Calculated properties

formula	symmetry	case	functional	remark	result
amorphous In-Ga-Zn-O (In:Ga:Zn = 5:1:3)	-	In atom (bonded to 6 O at 2.02 to 2.28 Å), no defects, quench #1	DFT-r2SCAN	such values missed their lab check, which had only other elements; a learned potential made the glass; the sign means little, as η is near 1	quadrupole coupling constant C_Q of ¹¹⁵In -159 MHz; EFG asymmetry parameter η 0.92
amorphous In-Zn oxide (In:Zn = 1:5)	-	Zn atom (bonded to 4 O at 1.90 to 2.02 Å), defect-free, quenched sample 2	LAK on r2SCAN geometries	such values missed their lab check; a learned potential made the glass	⁶⁷Zn NQCC (C_Q) 20.0 MHz
free pair of neutral sulfur and rhenium atoms	-	lowest-lying state found, measured from the free-atom dissociation limit	scalar-relativistic CCSD(T)	not checked against measurements	E_int at R = 0.9 Å 202.6 eV
Hf0.5Zr0.5O2:Ce (6.25 cat%) in the monoclinic P21/c phase	-	in-plane lattice fixed to the polar phase's (001) plane at -3% biaxial strain, most stable orientation of this phase, one Hf15Zr15Ce2O64 special quasirandom structure	DFT-r2SCAN	not checked against measurements	⟨ε^S⟩, static relative permittivity 18.7; out-of-plane static permittivity at fixed strain, long axis along the film normal and twofold axis in plane 16.2; tr(ε_∞)/3 4.84; smallest principal component of the clamped static dielectric tensor 15.9; median principal value of the static relative permittivity tensor, constant strain 19.5; largest eigenvalue of the static dielectric tensor at fixed strain 20.8
gaseous MnOCl⁺	-	sextet, rearranged, cation of: chlorooxomanganese	ωB97X-D3(BJ)	a ground state's spin is unsure	ZPE correction 0.098 eV
bare Ru(0001)	-	reaction [C5H7O2]* + Ru(cymene)(chd) → [C5H7O2]Ru(cymene)* + chd (Ru(cymene)(chd) = (1,3-cyclohexadiene)(p-cymene)ruthenium) at a full inhibitor layer of acetylacetone (enol) (bound by Hacac → C5H7O2* + ½ H2; 2.5 per nm²), less one molecule per cell,, 1.57 nm² cell	rev-vdW-DF2//r2SCAN+rVV10	not checked against measurements; a spectator ligand has slipped on or left its metal; other bonds change too	reaction energy between isolated reactants and isolated products 0.33 eV
osmium	P63/mmc, No. 194	aluminum diffusion by exchange with a vacancy, replacing osmium, with an osmium-site vacancy as its partner	PBEsol on r2SCAN geometries	not checked against measurements	activation energy for migration within the (001) plane 3.10 eV; upper bound on the migration barrier for three-dimensional diffusion 3.17 eV; E_saddle,max (solute hops) − E_min (solute–vacancy pair) 0.89 eV; vacancy–solute binding energy, positive for attraction 0.40 eV
WSi2	I4/mmm	randomly placed interstitial O atoms, 5.8 per 100 lattice sites, atoms at rest, averaged over directions	LDA + Kubo-Greenwood on PBEsol geometries	not checked against measurements; over 15% unsure, as the sampled cells differ; the extrapolation to zero broadening is over 20% unsure; the cells have too few levels near the Fermi level for a sure extrapolation; the host has few or slow carriers, so it may be off severalfold	ρ_0 248 μΩ-cm; ratio of residual resistivity ρ_0 to defect content 43 μΩ cm per % of sites
amorphous In-Zn mixed oxide with a molar In-to-Zn ratio of 2:1	-	Zn atom (bonded to 4 O; 1.99 Å from the defect) at an O vacancy (charge +2; the missing O was bonded to 1 In and 3 Zn; nearest metals Zn at 2.0 Å, Zn at 2.0 Å, Zn at 2.3 Å, In at 2.7 Å and In at 3.3 Å)	HSE06 on r2SCAN geometries	such values missed their lab check; a learned potential made the glass	⁶⁷Zn NQCC (C_Q) -22.5 MHz
the reaction O3* → O2* + O* on Pt(111)	-	-	harmonic transition-state theory on rev-vdW-DF2	this method missed its lab check on barriers; it probably has a faster way to split	log10 of the forward rate constant in s⁻¹ at 200 °C 11.7; log10 of the forward rate constant in s⁻¹ at 300 °C 11.8; log10 of the forward rate constant in s⁻¹ at 400 °C 11.9; log10 of the reverse rate constant in s⁻¹ at 300 °C, per site at unit coverages -1.7; log10 of the reactive sticking coefficient at 300 °C 0.0
gas-phase protolysis Ir(EtCp)(chd) + N2H4 → Ir(NH2NH)(chd) + EtCpH	-	EtCpH: 1-ethylcyclopentadiene, chd: 1,3-cyclohexadiene	ωB97X-D3(BJ)	-	molar reaction entropy Δ_rS at T = 298 K and p = 1 bar 27.5 J/(mol K); ΔZPE of reaction -3.5 kJ/mol
4H-SiC	P63mc	C on Si's site next to P on Si's site, 4H polytype, charge +1, C1 symmetry, local vibrational mode: the 2nd highest of 7, mostly of atoms other than the defect's C and P, in a phonon gap	DFT-r2SCAN	its lab check passed, but had no case like this	harmonic frequency 714 cm^-1; harmonic frequency with ¹³C substituted for ¹²C at the defect C atom 713 cm^-1
gaseous WCl(NH2)⁺	-	quartet, cation of: amidochlorotungsten	r2SCAN-D4//ωB97X-D3(BJ)	the doublet is spin-contaminated, so the true gap may differ much	electronic energy difference E(doublet) − E(quartet) 0.47 eV
amorphous In-Ga-Zn-O (In:Ga:Zn = 2:1:1)	-	In atom (bonded to 5 O at 2.06 to 2.23 Å), no defects, quench #7	DFT-r2SCAN	such values missed their lab check, which had only other elements; a learned potential made the glass	quadrupole coupling constant C_Q of ¹¹⁵In 155 MHz; EFG asymmetry parameter η 0.53
vacancy-compensated P21/c ZrO2 with 12.5 cation% Y and 3.12% of the O sites empty (dopants filling adjacent cation layers in sequence, layer normal along c of the polar phase)	-	Zr28Y4O62 periodic cell, no epitaxial constraint, relaxed lattice	DFT (LDA)	-	⟨ε^S⟩, static relative permittivity 18.5; tr(ε_∞)/3 5.09; smallest principal component of the clamped static dielectric tensor 15.8; median principal value of the static relative permittivity tensor, constant strain 19.1; largest eigenvalue of the static dielectric tensor at fixed strain 20.6
amorphous Si3N4 with 4.3 NH2 and 4.3 NH per nm²	-	reaction N-H* + Mo(NMe2)4 → N-Mo(NMe2)3* + HNMe2 (Mo(NMe2)4 = tetrakis(dimethylamido)molybdenum) at a full inhibitor layer of acetic acid (bound by AcOH + NH2* → C2H3O2* + NH3; 4.3 per nm²), less one molecule per cell,, 1.16 nm² cell, gas at 10 Pa	transition-state theory on HSE06-D3(BJ)//r2SCAN+rVV10	not checked against measurements; its edge-sharing tetrahedra may be unusually reactive; its electronic state is in doubt; one patch of a glass that a learned potential made; the slab has a lower form; with estimated vibrations	log10(r_net / s⁻¹) per site at 150 °C, competing reactions neglected -18.5; log10(r_net / s⁻¹) per site at 250 °C, competing reactions neglected -15.9; log10(r_net / s⁻¹) per site at 350 °C, competing reactions neglected -14.1
the reaction Al(CH2CHCH2)Cl* → Al(CH2CHCH2)* + Cl* on Al/Ir-terminated IrAl(110)	-	-	r2SCAN+rVV10//rev-vdW-DF2	this method puts whole depositions too far uphill	reaction energy with each species adsorbed separately 0.80 eV
dissociative electron attachment to gas-phase MoOBr4 yielding MoOBr3⁻ + Br	-	-	CCSD(T)//ωB97X-D3(BJ)	not checked against measurements; some of this molecule's thresholds have a large triples correction	thermodynamic threshold (T = 0 K) -1.87 eV
an isolated pair of neutral Cl and Xe atoms	-	lowest electronic state found, relative to the separate atoms	scalar-relativistic ωB97M-V	not checked against measurements	E_int at R = 0.25 Å 9508.9 eV; E_int at R = 0.3 Å 6310.3 eV; E_int at R = 0.35 Å 4258.6 eV; E_int at R = 0.4 Å 2992.0 eV; E_int at R = 0.45 Å 2180.1 eV; E_int at R = 0.5 Å 1639.7 eV
α-cristobalite SiO2(101) with 4.9 single silanols per nm²	-	reaction O-H* + Hf(NEt2)4 → O-Hf(NEt2)3* + HNEt2 (first ligand exchange), 1.63 nm² cell	HSE06-D3(BJ)//r2SCAN+rVV10	not checked against measurements	binding energy before reaction (negative if bound) -1.25 eV; ΔE_rxn from the separated reactants to the separated products, at the most favourable site found -2.17 eV; E_rxn with the gaseous product still adsorbed, relative to the separated reactants -2.28 eV
S_Al at the Σ5(310)[001] STGB in NiAl (CsCl structure)	-	3.86 solutes per nm² of boundary	PBEsol + Landauer transport	the same calculation in r2SCAN missed its lab check on pure metals' clean boundaries; the solute changed the boundary's structure; may not be converged	excess specific resistance relative to the clean boundary 0.908 fΩ m²; specific resistance 1.46 fΩ m²; mean reflection coefficient for electrons 59.6 %; area-normalized Landauer conductance 0.4067 ×10¹⁵ S/m²
5-layer stack of WS2 in AbA CaC BcB CaC AcA stacking	-	anion positions in capital letters, lowest atomic plane first	rev-vdW-DF2	not checked against measurements	valence band edge E_v relative to the vacuum above the top surface -5.374 eV; CBM energy referenced to the top-surface vacuum level -4.298 eV
Ge (Fd-3m) with In on 3.12% of the Ge sites (1.4×10²¹ cm⁻³)	-	periodic array of neutral dopants, at the undoped r2SCAN lattice, no spin-orbit coupling, conduction band edge taken at L	DFT-r2SCAN	the same calculation in HSE06 missed its lab check	blue shift of the absorption edge 0.797 eV; optical effective mass of holes m*_opt 0.317 mₑ; bare free-carrier plasmon energy 2.44 eV
Rh	Fm-3m	adsorbed atomic O on the (111) surface, unreconstructed, with the A step (close-packed, with a square microfacet), on the vicinal (557) surface with terraces 13.1 Å wide, one O per 8.0 Å of step, with O at the step, bonded to 2 Rh of the step's edge	DFT-PBEsol	not checked against measurements	energy relative to the most stable terrace site -0.19 eV